Simulation summary

Ti15MoS32 (R-3m); r2SCAN meta-GGA; E_f -1.42 eV per atom
luberoite (Pt5Se4), (10-2) face; r2SCAN meta-GGA; workfunction 5.24 eV
tetragonal lanthanum fluoride selenide (111) surface; r2SCAN meta-GGA; surface formation energy 0.64 J m⁻²
La4 S1 Sb3 (10-1) surface (No. 13); r2SCAN meta-GGA; workfunction 3.25 eV
I4 Mn1 Sn1 (No. 12); r2SCAN+rVV10; energy of exfoliation 12.3 meV Å⁻²; E_exf (no vdW term) 2.04 meV Å⁻²
La4 Ni3 Ru1 (No. 25); r2SCAN meta-GGA; G 9 GPa; Young's modulus of elasticity 26 GPa
ditungsten boride (001) surface (No. 140); r2SCAN meta-GGA; surface formation energy 3.19 J m⁻²
HgCd3Se4 (P-43m), (210) surface; r2SCAN+rVV10; surface formation energy 0.47 J m⁻²
Al1 C2 Ge1 Nb4 (No. 187); r2SCAN meta-GGA; E_f -0.58 eV per atom
Fe1 Si3 Zr3 (No. 12); r2SCAN meta-GGA; bulk modulus 147 GPa
Mn1 N3 Na3 Sr1 (No. 148); r2SCAN meta-GGA; atomic volume 14.8 A^3/atom
Ba2 O18 Ru7 (No. 2); r2SCAN meta-GGA; bulk modulus 134 GPa
Mn3WO6 (R-3); r2SCAN+U; crystal density 6.18 g cm⁻³; energy above the convex hull of competing phases 14 meV/atom
Ca2 Pd2 Si1 (No. 43), neutral vacant Ca site, Ca-rich chemical potentials; r2SCAN meta-GGA; E_f 1.99 eV
S1 Se1 Sn1 (No. 14); r2SCAN+rVV10; atomic volume 29.1 A^3/atom
α-aluminium oxyhydroxide (100) surface; HSE06, as a correction to r2SCAN+rVV10; HSE06 ionisation potential (IP) 7.72 eV; depth of the HSE06 conduction band edge below the vacuum level at the most stable surface -0.02 eV